First-principles data

interstitial O in a non-crystalline In-Ga-Zn mixed oxide (In:Ga:Zn = 1:2:1 by moles of metal), site with a peroxide configuration at q = 0, O–Ga = 1.87 Å and O–Zn = 2.22 Å on one O, O–Zn = 1.96 Å and O–In = 2.15 Å on the other by r²SCAN (remark: a learned potential made the glass; not checked against measurements, and a related check on crystals missed; the RPA puts such levels lower in energy; one site in one model) => E_CBM - E(0/-2) 0.83 eV